{"formula": "Ag3O4", "sg": "P21/c", "case": "(010) surface, 13.8 Å film", "xc": "vdW-DF-C09", "work function [eV]": 6.2}
{"formula": "Ba2PdGe", "case": "(11-20) film, about 9 Å thick (on the ordered crystal's own axes), with Au for the outermost Pd", "xc": "DFT-PBEsol", "work function [eV]": 2.8}
{"formula": "LaCo2Zn5", "case": "film, in (010) orientation,, about 7 Å thick (on the ordered crystal's own axes)", "xc": "DFT-HSE06", "remark": "doubtful", "work function [eV]": 3.9}
{"formula": "NbRhCuIn", "sg": "F-43m, No. 216", "case": "(110) slab, 6.7 Å film", "xc": "DFT-HSE06", "work function [eV]": 4.4}